Crystal	Symmetry	System	experimental value	Functional	Remark	net magnetic moment μ [μB per atom]
Fe6CN2	P-31m	at 5 GPa	-	rSCAN	-	1.29
Co4PtCu	No. 174	-	-	PBEsol	-	1.20
U3Fe2NiAl3	No. 189	-	-	vdW-DF-cx+SOC	-	0.29
W3Cr3C2N4	No. 156	in the unit cell of Nb3Cr3C2N4	-	r2SCAN	-	0.58
Sr2Co3Ag4	No. 69	-	-	PBEsol	not the ground state	0.43
UHg2	No. 191	+2.4% equibiaxial strain in (0001)	-	LDA	-	1.02
MnCN2	No. 166	-	-	vdW-DF-C09	-	0.00
Fe9O10	No. 2	-	-	PBEsol	not the ground state	1.99
VMo2TaSe8	P3m1	on the lattice of VMo2TaS8	-	HSE06	-	0.08
Ru4FeGa5	P4/mmm	-	-	MGGAC	doubtful	0.26
Ag2PuCl6	No. 12	-	-	HSE06	-	0.44
La3V2O7	I4/mmm	-	-	AM05+SOC	not the ground state	0.26
VPtSSe3	No. 156	in the unit cell of TaPtSSe3	-	LDA	-	0.19
Ag3Mn3VS8	No. 166	-0.75% equibiaxial strain in (0001)	-	r2SCAN	-	0.87
TaNb2MoCo8	P3m1	-	-	PBEsol	-	0.18
ZrCoNi6	No. 123	-	-	HISS	-	0.56
NaHoS2	No. 166	-	-	PBEsol+SOC	not the ground state	0.97
bcc Fe	-	-	saturation moment per atom = 2.22 μB (ground state)	PBEsol	-	2.09
MnRhNiIn	No. 47	-	-	PBEsol	-	1.14
Ce2AsCl2I	P4mm	+3% uniaxial strain along [001]	-	LDA	-	0.30
CuCl2	No. 14	-	-	LDA (VWN)	-	0.00
Eu2MgZnAl6	No. 21	+3% equibiaxial strain in (100)	-	HISS	-	1.42
Sr2Co4CuSb3	P-4m2	on the lattice of Sr2Rh4CuSb3	-	PBEsol	-	0.26
CoPd5	No. 65	at a pressure of 2.5 GPa	-	r2SCAN	-	0.64
Y2MnZrS6	R3	spins parallel	-	LDA	-	0.50
V2FeCo	No. 123	in the unit cell of Ti2FeCo	-	PBEsol	-	0.65
CrTa2Se4	C2/m	-	-	PBEsol	-	0.46
BeMnTe2	No. 122	-	-	TASK	-	0.00
Bi2RuFeO6	No. 12	-	-	TPSS	-	0.50
CoFe5	No. 38	+2.4% [100] uniaxial strain, lateral dimensions fixed	-	PBEsol	doubtful	0.10
TaMnNi5Rh	Pmmm	-	-	LDA	-	0.51
Fe2CoMn3Ni2	No. 160	-	-	r2SCAN	-	2.50